Computed values

Q: What does ωB97M-V//PBE0-D3(BJ) give for the gas-phase reaction TeH → Te + H (remark: spin-orbit coupling is treated only roughly)?
A: The bond dissociation energy at 298 K (as an enthalpy) is 272.9 kJ/mol, the reaction Gibbs free energy at 298 K and 1 bar is 248 kJ/mol, the reaction Gibbs free energy at 500 K and 1 bar is 230 kJ/mol and the reaction Gibbs free energy at 700 K and 1 bar is 211 kJ/mol.

Q: What does DD-PBE0 + transition-state theory with r2SCAN prefactors give for amorphous indium gallium zinc oxide (In:Ga:Zn = 2:3:1 in atomic ratio) with interstitial hydrogen (N = 174 atoms, sample 8) (remark: a learned potential made the glass; the activation energy is too high, to judge by measurements; the highest saddle's energy is only estimated)?
A: The activation energy of the defect's diffusivity at charge +1, 100 to 400 °C is 1.31 eV and the log10 of the frequency factor D_0 for diffusion in cm²/s, charge +1, 100–400 °C is -1.4.

Q: What does optB88-vdW//rev-vdW-DF2 give for CH₃CH₂CH on Co/Si-terminated CoSi(100) (remark: the same calculation in rev-vdW-DF2 missed its lab check)?
A: The reaction energy of formation from gaseous CH₄ and gaseous H₂ is 1.83 eV.

Task: estimate the HSE06 result for Ag_Ti in rutile TiO₂ (No. 136) (total spin moment of 1 μB in the -2 charge state and 0 μB in the -3 charge state) (remark: depends on the cell's size; such barriers missed their lab check, and real ones can be far lower).
Answer: classical electron capture barrier at charge -2 from the configuration coordinate diagram 0.21 eV and Marcus barrier height for electron trapping at the defect with charge -2 0.19 eV

Q: What does r2SCAN-D4//ωB97X-D3(BJ) give for the gas-phase dissociative ionization e⁻ + Co(acac)3 → Co(acac)2⁺ + acac + 2 e⁻ (acac: acetylacetonato) (remark: not checked against measurements)?
A: The minimum energy thermochemically required for the reaction at 0 K is 9.45 eV.

Q: What does ωB97X-D3(BJ) give for gaseous BCl(NH2)2 (name: diaminochloroborane)?
A: The Hirshfeld partial charge on boron is 0.19 e, the Hirshfeld partial charge on chlorine is -0.14 e and the Hirshfeld charge on each NH2 ligand is -0.02 e.

Task: estimate the B2GP-PLYP-D3(BJ)//ωB97X-D3(BJ) result for the gas-phase ion-pair formation e⁻ + GaBr3(OMe2) → GaBr3⁻ + Me2O⁺ + e⁻ (remark: not checked against measurements).
Answer: minimum energy thermochemically required for the reaction at 0 K 8.88 eV

Q: What does rev-vdW-DF2 give for the dissociation of adsorbed CH₃C(CH)O into adsorbed CH₃C(C)O and H on Ru(101̄5) (remark: not checked against measurements)?
A: The surface reaction energy ΔE, each adsorbate in its own cell is -0.82 eV.

Task: estimate the rev-vdW-DF2 result for the dissociation of adsorbed Al(CH₃)₂Br into adsorbed Al(CH₃)₂ and Br on Mo(321) (remark: this method puts whole depositions too far uphill).
Answer: surface reaction energy ΔE, each adsorbate in its own cell -0.66 eV

Q: What does RPBE on PBEsol geometries give for substitutional Ti (W site) at the mixed-character 1/2⟨111⟩ dislocation with 71° between line and Burgers vector in W (No. 229) (b = 1/2⟨111⟩, line direction ⟨111⟩, slip plane (110), defect spacing of 8.2 Å along the line) (remark: the same calculation in r2SCAN missed its lab check)?
A: The defect–dislocation binding energy, positive for attraction is 0.16 eV.

Task: estimate the ωB97M-V//ωB97X-D3(BJ) result for the gas-phase dissociative ionization e⁻ + Ti(GeH3)Cl3 → TiCl3⁺ + GeH3 + 2 e⁻ (remark: not checked against measurements).
Answer: minimum energy thermochemically required for the reaction at 0 K 10.64 eV

Q: What does r²SCAN give for Ru substituting for Al at the Σ5 (310)[001] symmetric tilt grain boundary in CsCl-type NiAl (substituting on the most compressed Al site, one solute atom per 0.78 nm²) (remark: not checked against measurements)?
A: The solute segregation energy, referenced to a substitutional site in bulk NiAl (negative values favour segregation) is 0.21 eV.

Q: What does ωB97M-V//ωB97X-D3(BJ) give for gaseous CH3OCH2CH(O)CH3 (remark: not checked against measurements)?
A: The adiabatic IP (cation undergoes rearrangement) is 5.59 eV.

Task: estimate the r2SCAN with HSE06 band edges result for Ruᵢ in trigonal LiNbO₃ (remark: a lower state may be missing; a further charge may be stable).
Answer: lower limit of the stable charge states 0.00 e

Q: What does harmonic transition-state theory on rev-vdW-DF2 give for the reaction Al(C2H5)(hfac)* → Al(hfac)* + C2H5* on Al-terminated θ-CuAl2(001) (hfac: hexafluoroacetylacetonate) (remark: this method missed its lab check on barriers)?
A: The decadic logarithm of the forward rate coefficient in s⁻¹ at 200 °C is 0.7, the decadic logarithm of the forward rate coefficient in s⁻¹ at 300 °C is 2.8, the decadic logarithm of the forward rate coefficient in s⁻¹ at 400 °C is 4.3 and the lg(k_rev/s⁻¹) at 300 °C, site-normalised, unit coverages is 9.6.

Task: estimate the PBEsol ΔSCF on r2SCAN geometries result for Pd_Hf in baddeleyite-type HfO₂ (charge -2, atom: O with 3 Hf at 2.03 to 2.15 Å, 3.1 Å from the defect) (remark: such values missed their lab check).
Answer: O 1s binding energy shift with respect to the corresponding site in the pristine bulk -1.17 eV and ΔE_B(O 1s) relative to the perfect-crystal O site average -0.94 eV